First-principles data

At the r2SCAN+rVV10 level, Mn2 Rb1 S4 Ta1 (space group Cm, No. 8) shows a maximum altermagnetic spin splitting of 0.71 eV, a mean altermagnetic spin-splitting energy ⟨ΔE⟩ of 0.260 eV and a stabilization energy of the best altermagnetic state over the best non-altermagnetic state of -0.1 meV per magnetic atom.

At the r2SCAN+U level, Fe3BO6 (space group Pnma) shows a maximum altermagnetic spin splitting of 0.13 eV, a mean altermagnetic spin-splitting energy ⟨ΔE⟩ of 0.022 eV and a stabilization energy of the best altermagnetic state over the best non-altermagnetic state of 7.6 meV per magnetic atom.

According to r2SCAN+U, F6 Fe1 Mn1 (space group C2/c, No. 15) has a maximum altermagnetic spin splitting of 0.30 eV, a mean altermagnetic spin-splitting energy ⟨ΔE⟩ of 0.104 eV and a stabilization energy of the best altermagnetic state over the best non-altermagnetic state of 9.0 meV per magnetic atom.

According to r2SCAN+rVV10, F1 K1 O2 Tc1 (space group I4₁/amd, No. 141) has a maximum altermagnetic spin splitting of 0.36 eV, a mean altermagnetic spin-splitting energy ⟨ΔE⟩ of 0.064 eV and a stabilization energy of the best altermagnetic state over the best non-altermagnetic state of 80.5 meV per magnetic atom.

According to DFT (r2SCAN), Co1 H2 O2 (space group P2₁2₁2₁, No. 19) has a maximum altermagnetic spin splitting of 0.03 eV, a mean altermagnetic spin-splitting energy ⟨ΔE⟩ of 0.007 eV and a stabilization energy of the best altermagnetic state over the best non-altermagnetic state of 9.6 meV per magnetic atom.

According to r2SCAN+U, Fe3SbAs2O12 (space group I41md) has a maximum altermagnetic spin splitting of 0.46 eV and a mean altermagnetic spin-splitting energy ⟨ΔE⟩ of 0.122 eV.

According to DFT (r2SCAN), Ge1 Mn1 P2 (space group I-42d, No. 122) has a maximum altermagnetic spin splitting of 0.33 eV, a mean altermagnetic spin-splitting energy ⟨ΔE⟩ of 0.044 eV and a stabilization energy of the best altermagnetic state over the best non-altermagnetic state of 33.3 meV per magnetic atom.

At the r2SCAN+U level, Ca1 F5 V1 (space group C2/c, No. 15) shows a maximum altermagnetic spin splitting of 0.02 eV, a mean altermagnetic spin-splitting energy ⟨ΔE⟩ of 0.005 eV and a stabilization energy of the best altermagnetic state over the best non-altermagnetic state of 0.0 meV per magnetic atom.

According to DFT (r2SCAN), F2 Li1 O2 Os1 (space group I4₁md, No. 109) has a maximum altermagnetic spin splitting of 1.11 eV, a mean altermagnetic spin-splitting energy ⟨ΔE⟩ of 0.269 eV and a stabilization energy of the best altermagnetic state over the best non-altermagnetic state of 45.9 meV per magnetic atom.

At the DFT (r2SCAN) level, ordered MnSe₀.₅S₀.₅ (space group P-6m2, No. 187) shows a maximum altermagnetic spin splitting of 1.06 eV, a mean altermagnetic spin-splitting energy ⟨ΔE⟩ of 0.202 eV and a stabilization energy of the best altermagnetic state over the best non-altermagnetic state of 55.8 meV per magnetic atom.

At the DFT (r2SCAN) level, Ba2 Mn2 O5 (space group C2, No. 5) shows a maximum altermagnetic spin splitting of 0.20 eV, a mean altermagnetic spin-splitting energy ⟨ΔE⟩ of 0.038 eV and a stabilization energy of the best altermagnetic state over the best non-altermagnetic state of 7.9 meV per magnetic atom.

At the DFT (r2SCAN) level, Ba3LaCu3NiO8 (space group C2/c) shows a maximum altermagnetic spin splitting of 0.29 eV and a mean altermagnetic spin-splitting energy ⟨ΔE⟩ of 0.030 eV.